## F12 Mo3 Rb2 Tl1 (C2/m)
r2SCAN+U results
conduction-band density-of-states effective mass: 2.5 m_e
NC (300 K): 1e+20 cm⁻³
energy separation to the next conduction band of the same spin: 0.12 eV
absolute energy difference between the majority- and minority-spin conduction band edges: 0.01 eV
hole effective mass: 4.2 m_e
hole density-of-states effective mass: 6.2 m_e

## Cu6AuAl2 (P-1)
r2SCAN meta-GGA results
formation energy from the elements: -0.17 eV atom⁻¹

## Cl6 Cu1 K1 Sb1 (P1)
r2SCAN+rVV10 results
electron effective mass me* at 7° to [111]: 28 m_e

## Sr2(CO3)2Cl (C2/m)
HSE06 hybrid DFT results
max abs(m) in O atomic spheres: 0.13 μ_B

## C9H9BrN2O4 (P-1)
r2SCAN+rVV10 results
avg. Bader vol. (C): 9.0 Å3
avg. Bader vol. (H): 4.0 Å3
avg. Bader vol. (O): 16.6 Å3
avg. Bader vol. (N): 14.6 Å3
avg. Bader vol. (Br): 36.7 Å3

## Pt5 Si1 Zn2 (Pbam)
r2SCAN meta-GGA results
electronic density of states N(EF) with SO coupling: 0.20 per eV per atom
cohesive energy Ec including the spin-orbit interaction: 4.74 eV atom⁻¹

## Nb4 Ti1 Zr1 (P2/m)
r2SCAN meta-GGA results
unscreened Drude plasma energy: 5.40 eV
minimum unscreened plasma energy over polarizations: 4.60 eV
lowest plasmon frequency: 12.66 eV
plasmonic FOM (−Re ε/Im ε) at 633 nm: 0.51
opaque-surface solar absorptance α_sol: 32 %
VLT (10 nm film): 22 %

## Sc6PdTe2 (P-62m)
r2SCAN meta-GGA results
net spin moment: 0.04 Bohr magnetons per atom